DFT results

Formula; Space group; Functional; Remark; Formation enthalpy [eV atom⁻¹]
MgGa2SnAs4; I-42m; optB86b-vdW; -; -0.3
Ca2MgO3; Immm; r2SCAN; -; -3.1
Ga5BN6; P3m1; r2SCAN; doubtful: two programs disagree under PBEsol; -0.6
Rb4HCl2Br; P2/m; PBEsol; -; -1.5